With rev-vdW-DF2//r2SCAN+rVV10, we obtain for the reaction NH3(g) + CH3* → NH2* + CH4(g) (exchange with a surface group; the molecule's H atom bonds to the surface group's C atom, and the rest of the molecule stays on the surface) at a surface Ga atom on GaN(0001) with co-adsorbed H on surrounding sites (H coverage of 3/4 monolayer, adjacent Ga-H group, surface supercell of 1.05 nm²) (remark: not checked against measurements) an adsorption energy before reaction, E(adsorbed) − E(separated) of -1.73 eV, a reaction energy from separated reactants to separated products of -0.70 eV and a product-complex energy relative to the separated reactants (products adsorbed, not yet desorbed) of -0.53 eV. Calculations on the gas-phase dissociative electron attachment e⁻ + HfCp(NMe2) → HfCp⁻ + NMe2 with B2GP-PLYP-D3(BJ)//ωB97X-D3(BJ) (remark: not checked against measurements; spin-contaminated) yield an Eth (thermochemical, 0 K) of 3.68 eV. With r²SCAN, we obtain for a self-supporting film (orientation (111), thickness 0.61 nm) of CoSi2 (space group Fm-3m) (6 atomic planes, both surfaces ending in Si 0.77 Å above the adjacent Co plane as cut, ordered F overlayer adsorbed on the upper surface at 8.2 atoms nm⁻², current in the [10-1] direction at 300 K, from atomic-sphere projections) a proportion of the total ballistic conductance G_bal in atomic plane 6 from the top (a plane of silicon) of 7.9 %. With DFT-LDA, we obtain for wurtzite ZnO alloyed with Cd at 25% of the cation sites ((0001) film, in-plane biaxial strain +2%, a single quasi-random Zn36Cd12O48 configuration) (remark: not checked against measurements) a cell parameter a of 3.344 Å and a cell parameter c of 5.131 Å.